First-principles data

[HSE06-D3(BJ)//r²SCAN+rVV10] α-cristobalite SiO₂(101) with a single-silanol density of 4.9 nm⁻², reaction O-H* + LaCp3 → O-La(C5H5)2* + CpH (first ligand exchange), periodic cell with a 1.63 nm² cross section (remark: not checked against measurements): pre-reaction adsorption energy (negative = energetically favorable) = -1.67 eV, reaction energy from separated reactants to separated products = -0.42 eV, reaction energy from separated reactants to separated products at the most favorable site found = -1.07 eV, energy of reaction with all products still adsorbed, relative to the isolated reactants = -1.37 eV, desorption energy of the gas-phase product = 0.94 eV
[r²SCAN+rVV10] clean Ge(111)-(2×2) with adatoms, reaction NH3(g) → NH2* + H* (dissociative adsorption; NH2 goes to the Ge adatom and H to the Ge rest atom) at an adatom and the nearest rest atom (bare Ge and bare Ge), 1.66 nm² slab cell (remark: not checked against measurements): ΔE_ads before reaction (negative if bound) = -0.45 eV, overall reaction energy, from the separated reactants to the product = -0.52 eV